EAM (force field) predicts that Ag7 Au1 Cu1 in Cm, monoclinic has a polycrystalline shear wave velocity of 1.695 km/s and a θ_D from the mean sound velocity of 223.2 K.
MACE-MPA-0 (machine-learned potential) predicts that Sc4Al2As5Se in P1 has a polycrystalline shear wave velocity of 3.007 km/s and a θ_D from the mean sound velocity of 365.3 K.
r2SCAN predicts that Mg8Si3Ge in Pm-3m has a polycrystalline shear wave velocity of 4.728 km/s and a θ_D from the mean sound velocity of 559.3 K.
SevenNet-0 (machine-learned potential) predicts that Cd5 Hg4 S6 Te4 Zn1 in Cm, monoclinic has a polycrystalline shear wave velocity of 1.344 km/s and a θ_D from the mean sound velocity of 146.0 K.